{"formula": "Ti-Pt-Au-Cu compound TiPtAuCu", "sg": "I-4m2, no. 119", "case": "point defect V_{Au}^{×}, vs. pure elements, 32 atoms/cell", "xc": "SG4", "remark": "doubtful: it includes the strain energy of another functional's geometry", "defect formation enthalpy ΔHf [eV]": 1.88}
{"formula": "Sc4ZrO", "sg": "P-1", "case": "neutral Zr interstitial, 36-atom cell, from the pure elements", "xc": "DFT (r2SCAN)", "defect formation enthalpy ΔHf [eV]": 2.30}
{"formula": "cesium vanadium fluoride Cs2VF6", "sg": "Fm-3m, no. 225", "case": "point defect Sb_{V}, 1-in-4 replacement", "xc": "r2SCAN+rVV10", "remark": "doubtful: the run may have ended in a false, metastable or unconverged electronic or spin state", "maximum local spin moment [μ_B]": 1.116}
{"formula": "CsRbBi2S4", "sg": "C2", "case": "(100) surface, 7.8 Å film", "xc": "hybrid DFT (HSE06)", "EA [eV]": 2.13}
{"formula": "6H-BaFeO3", "case": "point defect V_{Ba}^{×} (site 2 of 2), vs. pure elements, 30 atoms/cell", "xc": "DFT (r2SCAN)", "remark": "doubtful", "defect formation enthalpy ΔHf [eV]": 8.03}
{"formula": "Ti3Ir2Pd", "sg": "P4/mmm", "case": "neutral Pd-on-Ir antisite, 24-atom cell, from the pure elements", "xc": "DFT-PBEsol", "defect formation enthalpy ΔHf [eV]": 0.63}
{"formula": "As2BaO8Ti", "sg": "P-3, no. 147", "case": "point defect Ti_{As}^{×}, 36-atom supercell", "xc": "r2SCAN+D3(BJ)", "remark": "doubtful: the cell isn't fully relaxed", "calculated max. energy gap near EF [eV]": 3.437, "calculated HOMO-LUMO gap [eV]": 0.000}
{"formula": "BiGe2SbSe5", "sg": "Cm, no. 8", "xc": "DFT (LDA)", "formation energy [eV/atom]": -0.24}